- AlBAs$_2$ [R3m, No. 160], +2% biaxial strain in the (0001) plane: DFT-LDA mean atomic volume 18.3 Å³ per atom